V3Ni (space group Pm-3n), (321) surface / r²SCAN / WF 4.0 eV
Ba3GeI2 (space group C2/m), (001) surface / r²SCAN / surface formation energy 0.3 J/m^2
NiO₃Te (space group R-3) / r2SCAN+U / B0 29 GPa
BaCaMgP₂ (barium calcium magnesium phosphide) (space group Cmc2₁), start: r²SCAN, carriers: electrons / G0W0@r2SCAN, with spin-orbit coupling where it matters, averaged at 300 K, over all directions / average electron effective mass (G0W0) 0.42 m₀
Ac₆TaO₁₂ (actinium tantalum oxide) (space group R-3) / r²SCAN / density ρ 8.59 g/cm3 / formation energy with respect to competing phases 58 meV atom⁻¹ / E_coh 6.79 eV/atom / density of states at the Fermi level 0.58 per eV per atom
NaY2Al7C7 (space group P63/mmc) / r²SCAN / net magnetization 0.0 μ_B/atom
Tb2MnSe4 (space group Pnma), neutral Tb vacancy / r²SCAN (remark: 4f moments left out) / change in total supercell magnetisation on introducing a vacancy 0.15 Bohr magnetons
HfV₄O₁₂ (hafnium vanadium oxide) (space group R3c) / HSE06 / ΔHf -2.6 eV/atom
Cu₄WO₅ (copper tungsten oxide) (space group I-4) / r2SCAN+U+rVV10 / ΔHf -1.1 eV/atom
AsIn₂LiSe₂ (space group I-4m2), (001) slab / r2SCAN+rVV10 / valence band maximum below the vacuum level 4.8 eV
BaPdS (space group Cmcm) / r²SCAN / density ρ 5.97 g/cm3 / formation energy with respect to competing phases 176 meV atom⁻¹ / E_coh 4.46 eV/atom
OSiZr (space group P4/nmm) / r²SCAN / V/N 13 Å³ per atom
Cs₂NaTaTe₄ (cesium sodium tantalum telluride) (space group Fddd) / r2SCAN+rVV10 / ΔHf -0.9 eV/atom
ordered Ru₂Ge₀.₅Si₂.₅ (space group Pca2₁) / HSE06 / theoretical minimum vertical gap between the valence and conduction bands 1.06 eV / theoretical band gap with SOC 1.05 eV / density ρ 7.46 g/cm3 / formation energy with respect to competing phases 16 meV atom⁻¹
NaHf2Ta4Bi2 (space group I4/mmm) / r²SCAN / ΔHf -0.1 eV/atom
B₈N₈O₆Ti₃ (space group P3), (0001) slab / r²SCAN / surface formation energy 0.0 J/m^2